Calculated properties

the study of adsorption in HSE06 (starting from r²SCAN's structures) run on SrSc2O4 in Cmcm, (001) surface finished: F adsorption energy (HSE06) = -0.003 eV
the study of adsorption in HSE06 (starting from r²SCAN's structures) run on Ga2Sr3O6 in I4/mmm, no. 139, (101)-oriented surface finished: F adsorption energy (HSE06) = 0.546 eV
the study of adsorption in HSE06 (starting from r²SCAN's structures) run on BaCaO4 in P-1, no. 2, (110)-oriented surface, slab: large finished: F adsorption energy (HSE06) = 0.339 eV
the study of adsorption in HSE06 (starting from r²SCAN's structures) run on Zr3Ca2O8 in C2/m, no. 12, (100)-oriented surface, slab: large finished: F adsorption energy (HSE06) = 1.953 eV